cubic FeIrPtGa intermetallic (space group F-43m) (constrained to the FeIrNiGa lattice) was studied in hybrid DFT (HSE06), where its calculated band gap equals 0.00 eV.
inverse Heusler Mn2CoGe (space group F-43m) (-1.5% equibiaxial strain in (001)) was studied in DFT (r2SCAN) (remark: doubtful: the run may have ended in a false, metastable or unconverged electronic or spin state), where its density of states within about 0.2 eV of the Fermi level equals 0.459 states/eV per atom, its mean Fermi velocity equals 4.243 10⁵ m/s, its spin polarisation near the Fermi level equals -19.11 %, its largest spin moment on one atom equals 3.828 μB, its orbital moment of the most magnetic element equals 0.011 μB and its energy relative to the unstrained cell equals 0.210 meV/atom.
Within BEEF-vdW, LaLuCu2O6 (space group R32) is found to have a volume of 11.6 Å³ per atom.
Within DFT (r2SCAN), Na4MgSi2Se6 (space group C2) (-3% uniaxial strain along [100]) is found to have an energy relative to the unstrained cell of 4.163 meV/atom and a uniaxial stress, positive in tension of -1.925 GPa.
monoclinic C2H7NS (space group Cc) (at 3 gigapascals) was studied in rVV10, where its calculated band gap equals 3.69 eV.
cubic chromium iron rhodium germanide (CrFeRhGe) (space group F-43m) was studied in PBEsol+DMFT, where its calculated band gap equals 0.00 eV.
LuGe3 (space group Cmcm) was studied in DFT (PBEsol), where its bulk modulus equals 85 GPa.
cubic barium strontium mercury germanide (BaSrHgGe) (space group P-43m) was studied in DFT (r2SCAN), where its density equals 6.445 g/cm³, its mean distance to the nearest neighbour equals 3.411 Å and its lattice constant a equals 8.007 Å.
Within hybrid DFT (HSE06), rhombohedral Cd2SeTe (space group R3m) is found to have a calculated smallest direct gap of 1.085 eV.
tetragonal Ba2MnSeO6 (space group P4/mmm) (constrained to the Ba2MnTeO6 lattice) was studied in DFT (r2SCAN), where its net magnetic moment equals 0.36 μB per atom.
Bi2Ir2O7 (space group Fd-3m) (+0.75% biaxial strain in the (111) plane) was studied in DFT (r2SCAN), where its volume equals 12.7 Å³ per atom.
Pd5Ni2Sb (space group I4/mmm) was studied in DFT (PBEsol), where its density of states within about 0.2 eV of the Fermi level equals 1.130 states/eV per atom, its spin polarisation near the Fermi level equals -67.30 %, its shear modulus (Hill average) equals 56.92 GPa, its Young's modulus (Hill average) equals 155.4 GPa, its elastic constant C11 equals 263.2 GPa and its elastic constant C12 equals 141.4 GPa.